DFT results

Calculations on the magnesium–vacancy complex (MgZn–VZn) in wurtzite ZnO (P63mc) (charge -1, spin 1/2, about Cs symmetry, nucleus: Zn with 4 O at 1.96 to 1.99 Å, 3.56 Å from the atom with the most spin, mean of 2 alike) with r2SCAN on HSE06 geometries (remark: the isotropic part lacks core polarization) yield a ⁶⁷Zn Fermi contact parameter a of -1.96 MHz and an axial hyperfine parameter b(⁶⁷Zn) (where A∥ = a + 2b) of 0.00 MHz.